* Co<sub>2</sub>CrO<sub>6</sub> (P-31m): a learned potential, which relaxed it where DFT didn't volume, as a learned potential alone relaxes it 9.91 Å³ per atom, formation energy, as a learned potential alone relaxes it -1.199 eV per atom, energy above rivals, as a learned potential alone relaxes it 209 meV per atom